Crystal, Space group, System, lab value, Method, Calculated smallest direct gap [eV]
spinel ZnIn2O4, Fd-3m, -, -, PW91, 1.360
tetragonal CaSeO4, No. 88, on the lattice of CaMoO4, -, HSE06@PBE, 5.402
rock-salt SrS, -, +2.4% uniaxial strain along [111], "unstrained SrS (NaCl structure, Fm-3m): smallest direct gap = 4.83 eV (2 K, at X)", DFT-LDA, 2.584
rhombohedral BaTiF6, No. 166, -, -, r²SCAN, 5.113
B1 SrSe, -, -, "smallest direct gap = 4.47 eV (NaCl type, single crystal, 2 K, direct gap at X point)", DFT-LDA, 2.495
GaAlN2, P3m1, +2% biaxial strain in the (0001) plane, -, PW91+SOC, 2.717
Ruddlesden-Popper Ba2SnO4, -, -, -, HSE06@PBE, 4.769
delafossite YCuO2, No. 166, -, -, PBE0, 4.749